Computed values

r2SCAN meta-GGA run on FePt2Ag (P4/mmm) finished: formation energy from the elements = -0.2 eV/atom
r2SCAN meta-GGA run on Cu3Si (Pmm2) finished: unscreened Drude plasma frequency ħω_p = 7.50 eV, smallest eigenvalue of the unscreened plasma frequency tensor = 7.01 eV, energy of the lowest plasmon mode = 16.22 eV, plasmonic quality factor −ε1/ε2 at 633 nm = 0.94, solar-weighted absorptance of an optically thick sample = 30 %, T_vis of a 10 nm film = 29 %